DFT results

formula & symmetry & measured & method & computed E$_{gap}$ [eV] \\
\hline
Cu$_2$ZnSiTeSe$_3$ & P1, no. 1 & - & HSE06 & 1.76 \\
Zn4SeS3 & R3m & - & HSE06 & 2.72 \\
Mg$_2$ZnP$_2$ & P3m1, no. 156 & - & LAK & 1.61 \\
KInO2 & R-3m & - & HSE06 & 3.73 \\
YCrO$_3$ (yttrium chromite) & Pnma, no. 62 & - & r²SCAN & 2.53 \\
cubic boron arsenide & - & band gap = 1.8 eV (approximate value) & r2SCAN+rVV10 & 1.33 \\
chalcopyrite zinc germanium phosphide & I$\bar{4}$2d, no. 122 & band gap = 2.2 eV (chalcopyrite, 0 K, direct) & HSE06 & 1.89 \\
GaAl2P3 & Cc & - & evGW0 & 2.68 \\